TiWMoO₈ (No. 4), gap: HSE06, wavelength: 589, thickness: 500
functional: r2SCAN+rVV10
theoretical Kane energy parameter of the lowest vertical band-to-band transition: 0.03 eV

YCuO₃ (No. 62)
functional: r2SCAN+U
theoretical Kane energy parameter of the lowest vertical band-to-band transition: 0.00 eV
theoretical absorption onset relative to the band gap: 0.25 eV
optical birefringence at 589 nm: 1.098
real part of the complex refractive index at 589 nm: 2.89

InGa₂N₃ (No. 9)
functional: DFT-r2SCAN
theoretical Kane energy parameter of the lowest vertical band-to-band transition: 6.28 eV
theoretical absorption onset relative to the band gap: 0.05 eV

DyHS (No. 187)
functional: r2SCAN+rVV10
remark: 4f levels left out
theoretical Kane energy parameter of the lowest vertical band-to-band transition: 11.45 eV